When La4Mn3O12 (P21/c) is calculated with HSE06, the computed minimum direct band gap is 3.58 eV.
When LiY₂CuSe₄ (P2₁/c) is calculated with r²SCAN, the hydrogenic donor ionization energy E_D is 106.8 meV, the donor Bohr radius is 4.8 Å and the static permittivity ε_s in the screened Coulomb potential of a point charge is 14.2.
We ran r2SCAN+rVV10 on PtPb₂Bi₂ (P4bm) and found that its bulk modulus B is 60 GPa.
We ran r2SCAN+rVV10 on CsSi (C2/c) and found that its formation enthalpy is -0.18 eV/atom.
When Zn₄In₈Se₁₅S (P1) is calculated with G0W0 with spin-orbit coupling, the computed band gap E_g is 2.16 eV.
When Cu(N₂)(AsF₆) (P2₁2₁2₁) is calculated with r2SCAN+rVV10, the bulk modulus B is 13 GPa.
When a (010)-oriented surface of PbGe₅₁ (P1) is calculated with r²SCAN (remark: may be polar), the surface energy is 0.97 J/m².
When Bi₁₆O₇SF₃₂ (P1) is calculated with r2SCAN+rVV10, the volume is 14.1 Å³ per atom.